First-principles data

Task: estimate the rev-vdW-DF2 result for the reaction Mo(C2H5)F3* → Mo(C2H5)F2* + F* on Mo(110) (remark: this method missed its lab check; the saddle has no imaginary mode on a rigid slab).
Answer: activation energy from the adsorbed reactant 0.45 eV

Q: What does r2SCAN on HSE06 geometries give for hydrogen in an interstitial position neighboring hydrogen in an interstitial position in hexagonal lanthana [P-3m1] (charge -1, spin 1/2, about C2 symmetry, nucleus: O with 4 La at 2.36 to 2.45 Å and 1 H at 2.46 Å, 2.46 Å from the atom with the most spin, mean of 2 alike) (remark: this charge is never the stable one)?
A: The ¹⁷O quadrupolar coupling constant C_Q is -0.50 MHz and the Voronoi spin population of the atom is 0.057 electrons.

Q: What does r2SCAN-D4//ωB97X-D3(BJ) give for the gas-phase dissociative ionization e⁻ + AlCpH → AlCp + H⁺ + 2 e⁻ (remark: not checked against measurements)?
A: The thermochemical threshold E_th(0 K) is 15.00 eV.

Task: estimate the r2SCAN+rVV10 result for an inhibitor layer of butylamine (bound by BuNH2 → C4H10N* + ½ H2) on bare Cu(111) slab (surface cell area 1.48 nm², 0.7 molecules nm⁻²).
Answer: mean d(N-Cu) of the bonds to the surface 1.98 Å, average Bader partial charge of the largest surface-bound fragment of a molecule -0.43 e and shift in the slab cell's dipole moment on inhibitor coverage, relative to the uninhibited surface (positive end towards vacuum counted as positive) 0.42 e Å

Task: estimate the LAK on r2SCAN geometries result for an H atom (of a hydroxyl; nearest O at 1.003 and 1.52 Å; its O has Ga at 1.83 Å (which has 4 O), Zn at 1.97 Å (4 O)) at interstitial H (charge -1; as a hydroxyl; nearest metals Zn at 2.4 Å, Ga at 2.5 Å, Ga at 2.5 Å, In at 2.7 Å and Zn at 3.2 Å) in InGaZnO4 in the amorphous state (remark: such values missed their lab check, which had only other elements; a learned potential made the glass; metals trap two of the electrons, and in HSE06 such forms are almost never as stable as charge +1; includes a lasting rearrangement of the glass).
Answer: ²H quadrupole coupling C_Q (eQV_zz/h) 0.177 MHz and EFG asymmetry parameter η 0.06

Task: estimate the r2SCAN+rVV10 result for the reaction O-H* + MoO2Cl2 → O-MoO2Cl* + HCl (first ligand exchange) on Si0.5Ge0.5(100), with OH on each dimer's Si and H on its Ge, on alternate sides of the row (1.22 nm² cell) (remark: one random arrangement of the alloy).
Answer: d(H–Cl) at the TS (bond formed) 1.48 Å, d(Mo–O) at the TS (bond formed) 1.97 Å, R(O-H) in the transition-state geometry, bond broken 1.28 Å, R(Mo-Cl) in the transition-state geometry, bond broken 2.75 Å and lower bound on the imaginary mode frequency at the first-order saddle point 623 cm-1

Q: What does PBE0-D3(BJ) on r2SCAN+rVV10 geometries give for the reaction Ta-O + H2O → Ta-OH + H-O of one molecule with one Ta-O bond in Ta2O5 in the amorphous state (for one 2.06 Å Ta–O bond chosen for its low-energy transition state, attacked Ta coordinated by 5 O, leaving O by 2 Ta, Ta–O–Ta angle 139°) (remark: a learned potential made the glass; the attacked bond doesn't fully break)?
A: The calculated HOMO–LUMO gap of the transition-state cell at Γ is 5.52 eV and the calculated Γ-point band gap of the product supercell is 5.47 eV.

Q: What does ωB97M-V//PBE0-D3(BJ) give for the gas-phase reaction GaH2(OEt) → GaH(OEt) + H (remark: not checked against measurements)?
A: The bond dissociation enthalpy at 298 K is 332.4 kJ mol⁻¹, the reaction free energy at 298 K and 1 bar is 297 kJ mol⁻¹, the reaction free energy at 500 K and 1 bar is 272 kJ mol⁻¹ and the reaction free energy at 700 K and 1 bar is 247 kJ mol⁻¹.

Q: What does ωB97M-V//ωB97X-D3(BJ) give for the gas-phase ion-pair formation e⁻ + TaCl(OEt) → TaCl⁻ + OEt⁺ (rearranged) + e⁻ (remark: not checked against measurements; a ground state's spin is unsure; spin-contaminated)?
A: The thermochemical threshold E_th(0 K) is 10.51 eV.

Q: What does transition-state theory on HSE06-D3(BJ)//r2SCAN+rVV10 give for the reaction N-H* + SiCl4 → N-SiCl3* + HCl on amorphous Si2N2O (1.7 NH2/nm², 3.4 OH/nm², 3.4 NH/nm²) (10 Pa gas pressure, 1.18 nm² cell) (remark: r2SCAN+rVV10 missed its lab check on sticking probabilities; its edge-sharing tetrahedra may be unusually reactive; one patch of a glass that a learned potential made; the adsorbed by-product has given its proton to another atom; the slab has a lower form)?
A: The log10 of the net rate per site in s⁻¹ at 150 °C, for this reaction in the absence of competing ones is -1.1, the log10 of the net rate per site in s⁻¹ at 250 °C, for this reaction in the absence of competing ones is -1.1, the log10 of the net rate per site in s⁻¹ at 350 °C, for this reaction in the absence of competing ones is -1.0 and the log10 of the net rate per site in s⁻¹ at 450 °C, for this reaction in the absence of competing ones is -1.0.

Task: estimate the r2SCAN+rVV10 result for an isolated Nb atom on unsupported graphene with a divacancy whose rim has 4 C sites occupied by N (at its final position after adsorption) (remark: the spin state depends on the k-mesh).
Answer: Hirshfeld-partitioned spin magnetization on Nb 1.74 Bohr magnetons and net magnetic moment (spin) 2 Bohr magnetons

Task: estimate the r2SCAN+rVV10 result for the reaction NH2* → NH* + H* (decomposition of an adsorbed fragment; the group's H moves to a surface N atom that is three or more bonds from its site, and its N atom bonds to a surface Al atom that is two bonds from its site) at two bonded surface atoms (Al-NH2 and N-H) on otherwise clean AlN(11-20) (calculated in a cell of 1.07 square nanometers) (remark: charges from the smooth valence density).
Answer: AIM charge of the reacting Al atom in the transition structure 2.36 e and AIM charge of the reacting H atom in the transition structure 0.50 e

Q: What does transition-state theory on RPBE//r2SCAN+rVV10 give for the etch step (*O)3Si(OH) + HF(g) → (*O)3SiF + H2O(g) (HF replacing OH) on amorphous SiO2 surface with 4.1 OH nm⁻² (four-coordinate silicon site, initial bond distances to oxygen 1.59, 1.61, 1.64 and 1.65 Å, 1.45 nm² cell) (remark: r2SCAN+rVV10 missed its lab check on barriers; a lower path may exist; one patch of a glass that a learned potential made; one site of one small amorphous model; the surface is metastable, as it has a lower form)?
A: The lg(r/s⁻¹) per free surface site at 25 °C, starting from the gas at a pressure of 1 Torr is -15.8, the lg(r/s⁻¹) per free surface site at 250 °C, starting from the gas at a pressure of 1 Torr is -8.0, the lg(r/s⁻¹) per free surface site at 600 °C, starting from the gas at a pressure of 1 Torr is -3.9, the log10 of the surface reaction rate constant in s⁻¹ at 25 °C, from the adsorbed state is -12.1, the log10 of the surface reaction rate constant in s⁻¹ at 250 °C, from the adsorbed state is -1.4 and the log10 of the surface reaction rate constant in s⁻¹ at 600 °C, from the adsorbed state is 4.3.

Task: estimate the r2SCAN+rVV10 result for the reaction Mo(MeCp)(CO)2(NO) → O* + C8H7MoNO2* (Mo(MeCp)(CO)2(NO) = dicarbonyl(methylcyclopentadienyl)(nitrosyl)molybdenum) at a full inhibitor layer of aniline (bound by aniline → C6H6N* + ½ H2; 2.0 per nm²), less one molecule per cell, on bare W(110) slab (cell footprint 1.48 nm²) (remark: not checked against measurements).
Answer: energy of the transition state with respect to the separated reactants -5.67 eV, ΔE‡ (from the adsorbed state) 0.57 eV and reaction energy from the separated reactants to the adsorbed products -9.16 eV

Q: What does RPBE//r2SCAN+rVV10 give for the reaction O-H* + SiMe3(NC4H8) → O-SiMe3* + pyrrolidine (first ligand exchange) on hydroxylated α-Al2O3 substrate, (0001) face, bridging OH site density 15.3 nm⁻² (cell cross-section 1.37 nm² parallel to the surface) (remark: r2SCAN+rVV10 missed its lab check on barriers)?
A: The transition-state energy relative to the adsorbed state is 2.65 eV, the E_TS − E(separated reactants) is 3.11 eV, the E_b,rev referenced to the adsorbed products is 2.40 eV and the overall energy barrier including desorption (largest rise from any state to a later one) is 3.11 eV.

Q: What does r2SCAN+SOC + Boltzmann transport with a constant relaxation time give for B3ClLa2 [P-6m2] (after r2SCAN structural relaxation) (remark: the same calculation in r2SCAN missed its lab check on Hall coefficients for a constant mean free path; the mean Hall coefficient's sign depends on the scattering that is assumed)?
A: The normal Hall coefficient at 295 K (low field along a, negative for n-type conduction) is 6.08 ×10⁻¹⁰ m³/C, the ordinary Hall coefficient R_0 in the low-field limit (T = 295 K, H ∥ c, negative for electrons) is 32.0 ×10⁻¹⁰ m³/C and the direction-averaged initial slope dρ_H/dB of the ordinary Hall resistivity at 295 K (negative if electron-like) is 14.7 ×10⁻¹⁰ m³/C.